* β-gallium oxide, Fe_Ga center, charge 0, spin 5/2, on the Ga site with 6 O at a mean 2.00 Å, about Cs symmetry, nucleus: Ga with 4 O at 1.83 to 1.86 Å, 3.34 Å from the atom with the most spin, mean of 2 alike: HSE06 hybrid DFT (remark: the isotropic part lacks core polarization) ⁶⁹Ga A-tensor eigenvalue of least magnitude 2.99 MHz, ⁶⁹Ga A-tensor eigenvalue of intermediate magnitude 3.48 MHz, gallium-69 hyperfine parameter along the principal axis of strongest coupling 5.41 MHz